Calculated properties

Calculations on Cs$_{2}$MoSiN$_{4}$ (F-43m, cubic) with HSE06 yield a formation energy of -0.63 eV per atom. With r²SCAN, we obtain for a (10-12)-oriented surface of ScMoN$_{2}$ (P6$_{3}$/mmc, hexagonal) a vacuum work function of 3.54 eV. Calculations on Re2Mn3Be (Cmcm) with r²SCAN yield a shear modulus of 112 GPa and an elastic modulus (E) of 279 GPa. Calculations on YRu2Ge2 (I4/mmm) with r²SCAN yield a shear modulus of 67 GPa and an elastic modulus (E) of 175 GPa. Calculations on Cu$_{9}$Cd$_{3}$SnSb$_{3}$S$_{13}$ (R3, rhombohedral) (temperature: 300) with Boltzmann equation in PET-MAD, on a structure that the potential relaxed and DFT didn't yield an off-diagonal fraction κ$_{OD}$/κ$_{L}$ at room temperature (phonon Boltzmann transport, MLFF) of 46.13 %, a proportion of heat-carrying phonon scattering due to 4-phonon interactions at room temperature (Peierls-Boltzmann equation, machine-learning force field) of 16.3 %, a MFP below which phonons contribute 50% of κ$_{lat}$ at room temperature (ML potential, BTE) of 14.7 nm, an a-axis lattice thermal conductivity at room temperature (BTE, machine-learned potential) of 0.48 W/m·K, a lattice thermal conductivity κ$_{b}$ at room temperature from BTE calculations with an ML potential of 0.48 W/m·K and a lattice thermal conductivity along [001] at room temperature obtained by solving the BTE with MLIP force constants of 0.53 W/m·K. Calculations on MgHg$_{2}$ZnSe$_{4}$ (I-42m, tetragonal) with r²SCAN+rVV10 yield a formation energy of -0.67 eV per atom. With r²SCAN, we obtain for a (1 0 3)-oriented surface of TaOsSb$_{3}$ (P-4c2, tetragonal) (remark: perhaps lowered by a distortion) a surface energy per unit area of 0.68 J/m2. With PBEsol, we obtain for a (2 1 1)-oriented surface of Li$_{3}$Pd$_{4}$Al (Im-3m, cubic) a surface energy per unit area of 1.59 J/m2. With HSE06, intrinsic part, bands filled at 300 K, we obtain for Hf2Ta2C2AsP (Pm) a spin Hall conductivity σ$_{SH}$ from the HSE06 hybrid functional of -901 ħ/e S/cm. With r²SCAN, we obtain for ThOs$_{2}$P$_{2}$ (P3$_{2}$21, trigonal) a volumetric mass density of 12.42 g/cm3, an energy above the lowest-energy combination of other phases of -36 meV atom⁻¹ and a cohesive energy per atom of 6.71 eV per atom. With PBEsol, we obtain for TiGeAs (P4/nmm) a shear modulus of 90 GPa and an elastic modulus (E) of 219 GPa. With DD-RSH-CAM with spin-orbit coupling, we obtain for ZnBeS2 (I-42d) a calculated difference between the lowest direct and fundamental band gaps (E$_{dir}$ − E$_{g}$) in DD-RSH-CAM of 0.00 eV.